DFT results

A Li-for-Ag substitution (Li_{Ag}) in cubic Ag2O [Pn-3m, no. 224] (in equilibrium with the phases into which the crystal would decompose) was studied in r²SCAN with HSE06 band edges, where its defect formation energy ΔHD,q (q = 0, EF = EV) equals 0.47 eV.

Al vacancy in InAlSb2 [P-4m2] (in the growth that favours it most) was studied in r²SCAN+rVV10 with HSE06 band edges (remark: further charges may be stable), where its defect formation energy ΔHD,q (q = -3, EF = EV) equals 3.76 eV.

Within r²SCAN+rVV10 with HSE06 band edges, C on As's site in Ba3Al3As5 [R-3c] (site 36f at 0.06 0.2 0.31, in the growth that favours it most) (remark: further charges may be stable) is found to have a defect formation energy ΔHD,q (q = 0, EF = EV) of 2.31 eV and a defect formation energy ΔHD,q (q = -1, EF = EV) of 2.64 eV.

An Ag-site vacancy (V_{Ag}) in Ag2CdO4 [I41/a, no. 88] (in equilibrium with the phases into which the crystal would decompose) was studied in r²SCAN with HSE06 band edges, where its defect formation energy ΔHD,q (q = -3, EF = EV) equals 9.75 eV.

H at an interstitial site (H_{i}) in Cu2MgSiTeSe3 [Cm, no. 8] (in the growth that favours it most) was studied in r²SCAN with HSE06 band edges, where its defect formation energy ΔHD,q (q = +1, EF = EV) equals 1.11 eV and its defect formation energy ΔHD,q (q = -1, EF = EV) equals 2.37 eV.

A Si-for-As substitution (Si_{As}) in LaAs2 [Cc, no. 9] (site 4a at 0.32 0.37 0.97, in the growth that favours it most) was studied in r²SCAN with HSE06 band edges, where its defect formation energy ΔHD,q (q = -1, EF = EV) equals 1.92 eV.

Within r²SCAN with HSE06 band edges, C on As's site in SrZn2As2 [P-3m1] (in the growth that favours it most) is found to have a defect formation energy ΔHD,q (q = 0, EF = EV) of 2.97 eV and a defect formation energy ΔHD,q (q = -1, EF = EV) of 2.98 eV.

H at an interstitial site (H_{i}) in Ba2Ga6O11 [Pnnm, no. 58] (in the growth that favours it most) was studied in r²SCAN with HSE06 band edges, where its defect formation energy ΔHD,q (q = +1, EF = EV) equals -1.51 eV and its defect formation energy ΔHD,q (q = -1, EF = EV) equals 5.43 eV.

An Ag antisite on the Cu site (Ag_{Cu}) in AgCuAl2S4 [I-42m, no. 121] (in the growth that favours it most) was studied in r²SCAN with HSE06 band edges, where its defect formation energy ΔHD,q (q = 0, EF = EV) equals 0.19 eV and its defect formation energy ΔHD,q (q = -1, EF = EV) equals 3.56 eV.

A Ga-for-Ge substitution (Ga_{Ge}) in orthorhombic Ca2Ge (in the growth that favours it most) was studied in r²SCAN with HSE06 band edges, where its defect formation energy ΔHD,q (q = 0, EF = EV) equals 0.36 eV and its defect formation energy ΔHD,q (q = -1, EF = EV) equals 0.59 eV.

H at an interstitial site (H_{i}) in P2Te2O9 [Cc, no. 9] (in the growth that favours it most) was studied in r²SCAN with HSE06 band edges, where its defect formation energy ΔHD,q (q = +1, EF = EV) equals -1.88 eV, its defect formation energy ΔHD,q (q = 0, EF = EV) equals 2.13 eV and its defect formation energy ΔHD,q (q = -1, EF = EV) equals 5.35 eV.

Within r²SCAN with HSE06 band edges, a Ge-for-P substitution (Ge_{P}) in HgP2 [Pna21, no. 33] (site 4a at 0.12 0.44 0.35, in the growth that favours it most) is found to have a defect formation energy ΔHD,q (q = 0, EF = EV) of 1.26 eV and a defect formation energy ΔHD,q (q = -1, EF = EV) of 1.46 eV.

Within r²SCAN+rVV10 with HSE06 band edges, a Sb-for-Se substitution (Sb_{Se}) in TeSe [P1, no. 1] (site 1a at 0.73 0.77 0.84, in the growth that favours it most) (remark: further charges may be stable) is found to have a defect formation energy ΔHD,q (q = 0, EF = EV) of 1.14 eV and a defect formation energy ΔHD,q (q = -1, EF = EV) of 1.14 eV.

A Si-for-Al substitution (Si_{Al}) in Ca2Al2Sn2O9 [Pbcn, no. 60] (in the growth that favours it most) was studied in r²SCAN with HSE06 band edges (remark: further charges may be stable), where its defect formation energy ΔHD,q (q = +1, EF = EV) equals -3.21 eV and its defect formation energy ΔHD,q (q = -1, EF = EV) equals 6.59 eV.

Within r²SCAN with HSE06 band edges, H at an interstitial site (H_{i}) in BaTi4O9 [Pmmn, no. 59] (in the growth that favours it most) is found to have a defect formation energy ΔHD,q (q = +1, EF = EV) of -2.30 eV, a defect formation energy ΔHD,q (q = 0, EF = EV) of 1.56 eV and a defect formation energy ΔHD,q (q = -1, EF = EV) of 5.56 eV.

Within r²SCAN with HSE06 band edges, interstitial O (O_{i}) in beta-Ca2SiO4 [P21/c, no. 14] (in the growth that favours it most) (remark: further charges may be stable) is found to have a defect formation energy ΔHD,q (q = 0, EF = EV) of 2.71 eV, a defect formation energy ΔHD,q (q = -1, EF = EV) of 5.56 eV and a defect formation energy ΔHD,q (q = -2, EF = EV) of 8.63 eV.